| compound | symmetry | system | functional | result |
|---|---|---|---|---|
| YGaH$_6$ | R$\bar{3}$m | +2% isotropic strain within the (0001) plane | HSE | lowest q = 0 optical phonon frequency ν$_{opt}$ (minus sign if imaginary) -622.9 cm^-1 |
| Mg$_2$BiSbO$_6$ | R$\bar{3}$ | - | r²SCAN | lowest q = 0 optical phonon frequency ν$_{opt}$ (minus sign if imaginary) 94.85 cm^-1; average ε$_∞$ 4.162; n$_∞$ (orientational average) 2.040; optical anisotropy Δn (n$_e$ − n$_o$) 0.186 |
| TaWNb | Amm2 | - | r²SCAN | calculated band gap E$_g$ 0.00 eV |
| zinc-blende ZnSe | F$\bar{4}$3m | under uniaxial strain of -1.5% in the [111] direction | Stillinger-Weber (force field) | strain energy 1.230 meV/atom; uniaxial stress (tension positive) -1.142 GPa |